formula & symmetry & theory & remark & net magnetic moment μ [μ_B/atom] \\
\hline
Ag8Al7TaO16 & P-3m1, #164 & r²SCAN & - & 0.00 \\
Li6Mn15O32 & C2/m, #12 & r2SCAN+U & - & 0.66 \\
ordered NaIn0.5Al0.5S2 & I-4, #82 & HSE06+D3 & - & 0.00 \\
BiAsO4 & I41/amd & r²SCAN & - & 0.00 \\
CsCuZrS3 & Cmcm & r2SCAN+rVV10 & - & 0.00 \\
PbLa2Se4 & I-42d & r2SCAN+rVV10 & - & 0.00 \\
PbY2O2 & I4/mmm, #139 & r2SCAN+rVV10 & - & 0.00 \\
CuHgInTe3 & C222_1, #20 & r2SCAN+rVV10 & - & 0.00 \\
ordered Ga0.5Al0.5N & Pna2_1, #33 & r2SCANh & - & 0.00 \\
Zr5C4 & I4/m, #87 & GGA-PBEsol & - & 0.00 \\
NaTbO2 & I4_1/amd, #141 & r²SCAN & 4f moments left out & 0.00 \\
Ca2TiO4 & Pbam & r²SCAN & - & 0.00 \\
CsPbBr2Cl & Cmcm, #63 & HSEsol & - & 0.00 \\
Ba2HgI6 & P2_1/c, #14 & r2SCAN+rVV10 & - & 0.00 \\
Mg2TiRh3 & Cmmm, #65 & r²SCAN & - & 0.00 \\
ThMg15 & P-6m2 & r²SCAN & - & 0.00 \\
LiCuP & P4/nmm, #129 & r²SCAN & - & 0.00 \\
Se2O5 & P21/c & r2SCAN+rVV10 & - & 0.00 \\
BiOsSb14Te24 & Cm, #8 & r2SCAN+rVV10 & - & 0.00 \\
AlSiCN & P3m1, #156 & r2SCAN+rVV10 & - & 0.00 \\
wurtzite AlN & P63mc & r2SCAN+rVV10 & - & 0.00 \\
Bi8Se3 & R-3m & r2SCAN+D4 & - & 0.00 \\
NiPd3 & I4/mmm, #139 & r²SCAN & - & 0.48 \\
PbSb2O6-type SrSb2O6 & - & r2SCAN+rVV10 & - & 0.00 \\
CaCo2O4 & Pmmn, #59 & r2SCAN+U & - & 0.00 \\
Ag8In7TcTe8Se8 & C2, #5 & r2SCAN+rVV10 & - & 0.00 \\
Na2HfTeO6 & R-3, #148 & HSE & - & 0.00 \\
CdIn4As4Se & Pmn2_1, #31 & r²SCAN & - & 0.00 \\
BaMo(PO4)2 & C2/m & r²SCAN & - & 0.00 \\
RaSr7Cu16Si8Se32 & I222, #23 & r2SCANh & - & 0.00 \\
Ba16PO15 & Im-3m, #229 & r2SCAN0 & - & 0.00 \\
CsZnP & P6_3/mmc, #194 & r²SCAN & - & 0.00 \\